Simulation summary

[r2SCAN+rVV10] SeICl (P1): nearest neighbours (Se–Cl) = 2.20 Å, nearest neighbours (Se–Se) = 2.37 Å, nearest neighbours (Se–I) = 2.60 Å, nearest neighbours (I–Cl) = 2.80 Å
[r2SCAN meta-GGA] Y2Au4Al (R-3m): nearest neighbours (Au–Al) = 2.70 Å, nearest neighbours (Au–Au) = 2.76 Å, nearest neighbours (Y–Au) = 2.96 Å
[r2SCAN meta-GGA] LaPtGeSi (Cmcm): nearest neighbours (Pt–Si) = 2.45 Å, nearest neighbours (Pt–Ge) = 2.52 Å, nearest neighbours (La–Si) = 3.27 Å
[r2SCAN+U] BiCrF6 (R-3): nearest neighbours (Cr–F) = 1.91 Å, nearest neighbours (Bi–F) = 2.27 Å
[r2SCAN meta-GGA] La3IrSn3 (C2/m): nearest neighbours (Ir–Sn) = 2.71 Å, nearest neighbours (Sn–Sn) = 2.97 Å, nearest neighbours (La–Ir) = 3.13 Å, nearest neighbours (La–Sn) = 3.28 Å
[r2SCAN+rVV10] NiSnPoO (P4/nmm): nearest neighbours (Sn–O) = 2.18 Å, nearest neighbours (Ni–Po) = 2.53 Å
[r2SCAN+rVV10] Li4Eu3Bi4 (Immm): nearest neighbours (Li–Bi) = 2.86 Å, nearest neighbours (Eu–Bi) = 3.27 Å, nearest neighbours (Li–Eu) = 3.43 Å
[r2SCAN+rVV10] YIn3Se6 (P2_1/m): nearest neighbours (In–Se) = 2.66 Å, nearest neighbours (Y–Se) = 2.87 Å
[r2SCAN+rVV10] C11H15ClN4 (P21): nearest neighbours (C–H) = 1.07 Å, nearest neighbours (C–N) = 1.16 Å, nearest neighbours (H–Cl) = 2.26 Å
[r2SCAN+rVV10] ErCo(CN)6·4H2O (Cmcm): nearest neighbours (O–H) = 0.97 Å, nearest neighbours (C–N) = 1.16 Å, nearest neighbours (Co–C) = 1.86 Å, nearest neighbours (Er–O) = 2.29 Å
[r2SCAN+U+rVV10] Rb2CoMnBr6 (P-1): nearest neighbours (Co–Br) = 2.59 Å, nearest neighbours (Mn–Br) = 2.66 Å, nearest neighbours (Rb–Br) = 3.45 Å
[r2SCAN meta-GGA] YAuGa (Imm2): nearest neighbours (Au–Ga) = 2.61 Å, nearest neighbours (Y–Ga) = 3.05 Å, nearest neighbours (Y–Au) = 3.08 Å
[r2SCAN meta-GGA] NbNi (R-3m): nearest neighbours (Ni–Ni) = 2.40 Å, nearest neighbours (Nb–Ni) = 2.55 Å, nearest neighbours (Nb–Nb) = 2.61 Å
[r2SCAN+rVV10] Cd2AsCl2 (P21/c): nearest neighbours (As–As) = 2.40 Å, nearest neighbours (Cd–Cl) = 2.48 Å, nearest neighbours (Cd–As) = 2.54 Å
[r2SCAN+rVV10] C6H12N10O3 (P-1): nearest neighbours (H–O) = 0.98 Å, nearest neighbours (H–N) = 1.01 Å, nearest neighbours (C–H) = 1.08 Å, nearest neighbours (C–O) = 1.23 Å, nearest neighbours (N–N) = 1.29 Å, nearest neighbours (C–N) = 1.32 Å
[r2SCAN+rVV10] K4PaPu3S8 (R-3m): nearest neighbours (Pa–S) = 2.77 Å, nearest neighbours (Pu–S) = 2.83 Å, nearest neighbours (K–S) = 3.18 Å